reaction H2* + Cl* → HCl* + H* on Al-terminated RuAl(100) precovered with 5.6 Cl per nm², in-plane cell area 1.07 nm² by rev-vdW-DF2 (remark: this method missed its lab check on clean surfaces' barriers; an adsorbed state may be short-lived; the search may have missed a lower arrangement of the layer) => reverse activation barrier from the separately adsorbed products 0.58 eV
dissociation of adsorbed BH$_{3}$ to adsorbed BH$_{2}$ and H on Mo(110) with 2.3 preadsorbed acetylacetonate ligands per nm², 1.75 nm² cell, acac: acetylacetonate by optB88-vdW//rev-vdW-DF2 (remark: the same calculation in rev-vdW-DF2 missed its lab check on clean surfaces' barriers; the layer rearranges into a higher form than its reference, and a lower one may exist; the layer has a lower arrangement that the search missed; the barrier may be too high, as the path starts above the reactants' lowest state) => reverse activation barrier from the separately adsorbed products 0.43 eV
the reaction NiCl2* → NiCl* + Cl* on Ni/Si-terminated NiSi(111) precovered with 7.8 Ni per nm², 1.16 nm² cell by optB88-vdW//rev-vdW-DF2 (remark: the same calculation in rev-vdW-DF2 missed its lab check on clean surfaces' barriers; the barrier may be too high, as the path starts above the reactants' lowest state; the saddle has no imaginary mode on a rigid slab) => reverse activation barrier from the separately adsorbed products 0.41 eV, energy of the transition state relative to the gas-phase reactant -4.17 eV
*CCHCHCHCHC → *CCHCHCHCC + *H on Ir(111) predosed with nitrogen to 3.9 atoms nm⁻², in-plane cell area 1.03 nm² by RPBE//rev-vdW-DF2 => reverse activation barrier from the separately adsorbed products 1.18 eV, energy of the transition state less that on the clean surface, both relative to the gas 1.05 eV
dissociation of adsorbed HCOOH into adsorbed CHOH and O on CO-precovered Ru(10-15) (8.9 CO per nm²), in-plane cell area 1.35 nm² by RPBE//rev-vdW-DF2 (remark: the layer rearranges into a higher form than its reference, and a lower one may exist; the barrier may be too high, as the path starts above the reactants' lowest state; the search may have missed a lower arrangement of the layer) => reverse activation barrier from the separately adsorbed products 0.97 eV
the reaction SiH2Cl2* → SiH2Cl* + Cl* on Si-terminated tetragonal WSi2(112) precovered with 6.4 Br per nm², 1.24 nm² cell by r2SCAN+rVV10//rev-vdW-DF2 (remark: the same calculation in rev-vdW-DF2 missed its lab check on clean surfaces' barriers; the surface itself rearranges; the layer rearranges into a higher form than its reference, and a lower one may exist; the layer has a lower arrangement that the search missed) => reverse activation barrier from the separately adsorbed products 2.05 eV
CH$_{2}$N(ads) → HCN(ads) + H(ads) on θ-CuAl$_{2}$(001) (Al termination, N precoverage 8.2 nm⁻²), in-plane cell area 1.46 nm² by RPBE//rev-vdW-DF2 (remark: the surface itself rearranges; the layer rearranges into a higher form than its reference, and a lower one may exist; the layer rearranges into a lower form than its reference; the layer has a lower arrangement that the search missed; the search may have missed a lower arrangement of the layer; may include a further rebuilding of the surface) => reverse activation barrier from the separately adsorbed products 0.47 eV
decomposition of Si$_{3}$H$_{8}$* to SiH$_{3}$SiH$_{2}$SiH$_{2}$* + H* on Ru/Si-terminated RuSi(110) in the CsCl structure type, preloaded with 14.4 Si/nm², in-plane cell area 0.97 nm² by optB88-vdW//rev-vdW-DF2 (remark: the same calculation in rev-vdW-DF2 missed its lab check on clean surfaces' barriers; the surface itself rearranges) => reverse activation barrier from the separately adsorbed products 1.36 eV